First-principles data

We ran r2SCAN on Li3MnCuAs2 (space group Pmm2) and found that its density is 4.53 g/cm³ and its cohesive energy is 3.08 eV/atom. We ran r2SCAN on orthorhombic BrInPo (space group Pmmn) and found that its density is 6.37 g/cm³, its energy above competing phases is 140 meV/atom, its cohesive energy is 2.48 eV/atom and its states at Fermi level is 0.08 per eV per atom. When tetragonal LiMg2Sn (space group I4/mmm) is calculated with r2SCAN, the density is 3.44 g/cm³, the energy above competing phases is 56 meV/atom, the cohesive energy is 2.31 eV/atom and the states at Fermi level is 0.24 per eV per atom. We ran r2SCAN on Ba(OH)Br (space group P63mc) and found that its density is 4.08 g/cm³, its energy above competing phases is 18 meV/atom and its cohesive energy is 4.33 eV/atom. We ran r2SCAN on tetragonal Al2CaTe4 (space group I-4) and found that its density is 4.15 g/cm³, its energy above competing phases is 55 meV/atom and its cohesive energy is 3.52 eV/atom. We ran r2SCAN on monoclinic CdO4Rb2Si (space group P21) and found that its density is 4.61 g/cm³ and its cohesive energy is 4.52 eV/atom. We ran r2SCAN on monoclinic In2O7P2 (space group P21/c) and found that its density is 4.15 g/cm³, its energy above competing phases is 40 meV/atom and its cohesive energy is 4.99 eV/atom. When rhombohedral Ba2Ni2S (space group R-3m) is calculated with r2SCAN+rVV10, the density is 5.54 g/cm³, the cohesive energy is 4.27 eV/atom and the states at Fermi level is 0.076 per eV per atom. We ran r2SCAN on cubic GePd (space group Pm-3m) and found that its density is 9.59 g/cm³, its energy above competing phases is 266 meV/atom, its cohesive energy is 4.14 eV/atom and its states at Fermi level is 0.43 per eV per atom. We ran r2SCAN on orthorhombic Ca3Ga8 (space group Immm) and found that its density is 4.81 g/cm³, its energy above competing phases is 4 meV/atom, its cohesive energy is 3.15 eV/atom and its states at Fermi level is 0.32 per eV per atom. When tetragonal Cu2NaSe4Ta (space group P-42m) is calculated with r2SCAN+rVV10, the density is 5.01 g/cm³, the energy above competing phases is 67 meV/atom and the cohesive energy is 4.27 eV/atom. When tetragonal CdO7Si2Sr2 (space group P-421m) is calculated with r2SCAN, the density is 4.26 g/cm³, the energy above competing phases is 11 meV/atom and the cohesive energy is 5.75 eV/atom. We ran r2SCAN on orthorhombic Cu2Se4SiZn (space group Pmn21) and found that its density is 5.27 g/cm³, its energy above competing phases is 4 meV/atom and its cohesive energy is 3.49 eV/atom. Experiment gives Cu2Se4SiZn (Pmn21) a density of 5.25 g/cm³ (orthorhombic wurtz-stannite, calculated from X-ray cell). We ran r2SCAN on MoBeGe (space group Cmcm) and found that its density is 7.84 g/cm³, its cohesive energy is 4.62 eV/atom and its states at Fermi level is 0.232 per eV per atom. We ran r2SCAN on trigonal B2NbRh2 (space group P31) and found that its density is 9.40 g/cm³, its energy above competing phases is -9 meV/atom, its cohesive energy is 6.55 eV/atom and its states at Fermi level is 0.45 per eV per atom. When trigonal C2K2Pt (space group P-3m1) is calculated with r2SCAN, the density is 4.16 g/cm³, the energy above competing phases is -56 meV/atom and the cohesive energy is 4.70 eV/atom.